At the PBEsol level, HgInGaS4 (space group P2) (2 + 2 superlattice) shows an average bond length from In to its 4 closest atoms of 2.470 Å and an average bond length from Ga to its 4 closest atoms of 2.293 Å.
According to HSE06, KInSb (space group #12) has an average bond length from In to its 4 closest atoms of 2.934 Å.
At the HSE06 level, K2AlInSb2 (space group #8) (SL with (m, n) = (3, 3)) shows an average bond length from In to its 4 closest atoms of 2.910 Å and an average bond length from Al to its 4 closest atoms of 2.776 Å.
At the r2SCAN level, KInS2 (space group C2) shows an average bond length from In to its 4 closest atoms of 2.480 Å.